formula, case, functional, remark, ⁸⁹Y isotropic hyperfine coupling constant [MHz], ⁸⁹Y uniaxial hyperfine constant (A∥ − a_iso)/2 [MHz]
cubic Y2O3, "F incorporated on the O sublattice adjacent to F incorporated on the O sublattice (F_{O}–F_{O}), charge -1, spin 1/2, about C1 symmetry, nucleus: Y with 6 O at 2.25 to 2.37 Å, 3.67 Å from the atom with the most spin", r2SCAN on HSE06 geometries, "hardly checked against measurements for such a metal; the orbital term is left out, and may be large; the isotropic part lacks core polarization", -15.8, -3.04